SrAg2NiF6 (P2_1/c, No. 14) / r2SCAN+U / other spins edge below the valence band top: 0.01 eV / other spins edge above the conduction band bottom: 0.03 eV
La6PtSe2S3 (C2/m, No. 12) / r2SCAN+rVV10 / unscreened plasma energy of free electrons: 2.24 eV / least unscreened plasma energy over polarisations: 1.50 eV / lowest plasmon: 11.75 eV / plasmonic quality −ε1/ε2 at 633 nm: 0.51 / sunlight absorbed by an opaque piece: 51 % / daylight through a 10 nm film: 76 %
Zr6PdZn (I4/mmm, No. 139) / r2SCAN / reflectance (450 nm): 53 % / reflectance (550 nm): 64 % / reflectance (633 nm): 65 % / reflectance (650 nm): 66 %
hollandite TiO2 (I4/m) / r2SCAN / distance to the next valence band: 0.08 eV
Nb2F5 (Im-3m, No. 229) / r2SCAN / mean Bader basin volume (Nb): 12.1 Å³ / mean Bader basin volume (F): 13.5 Å³
MgWO4 (C2/c, No. 15) / r2SCAN / energy above hull: 92 meV/atom / cohesive energy: 6.07 eV/atom / density: 6.62 g/cm³ / formation energy with spin-orbit coupling: -2.553 eV/atom; vs expt.: MgWO4 (P2/c): density = 6.89 g/cm³; MgWO4 (monoclinic, P2/c): formation enthalpy = -1535 kJ/mol (298 K)
MgRuNbO6 (P4_2nm, No. 102) / r2SCAN / mean Bader charge (Mg): 1.77 e / mean Bader charge (Ru): 2.21 e / mean Bader charge (Nb): 2.89 e / mean Bader charge (O): -1.14 e
Mg3ReN4 (Pmn2_1, No. 31) / HSE06 / computed least direct gap: 1.08 eV